* gas-phase reaction NbEtF4 → NbF4 + Et: PBE0-D3(BJ) Nb-C bond distance to the departing ligand in the reactant complex 2.130 Å, total WMBO to the leaving ligand 0.91, relaxed force constant of the breaking bond 211 N/m, Bader charge of the leaving ligand in the reactant -0.26 e, vertical bond dissociation energy, electronic energy only 295 kJ mol⁻¹
* gas-phase reaction NbPhCl4 → NbCl4 + Ph: PBE0-D3(BJ) Nb-C bond distance to the departing ligand in the reactant complex 2.110 Å, total WMBO to the leaving ligand 0.91, relaxed force constant of the breaking bond 188 N/m, Bader charge of the leaving ligand in the reactant -0.27 e, vertical bond dissociation energy, electronic energy only 297 kJ mol⁻¹
* gas-phase reaction Nb(NtBu)Me3 → Nb(NtBu)Me2 + Me: PBE0-D3(BJ) Nb-C bond distance to the departing ligand in the reactant complex 2.161 Å, total WMBO to the leaving ligand 0.88, relaxed force constant of the breaking bond 200 N/m, Bader charge of the leaving ligand in the reactant -0.49 e, vertical bond dissociation energy, electronic energy only 350 kJ mol⁻¹